{"compound": "transition state 4 for F⁻-mediated Si-O bond scission in SiF3-OSiH3, a cluster model of SiO2, in aqueous solution", "system": "6 further explicit waters, etchant at 1 mol/L, associative path; at this point: H transfer", "method": "ωB97M-V/SMD//B3LYP-D4", "Wiberg bond order (WBO) of the silicon–oxygen bond to the leaving group": 0.42, "IAO atomic charge at the Si centre [e]": 1.96, "IAO-derived partial atomic charge on the O being displaced [e]": -0.91}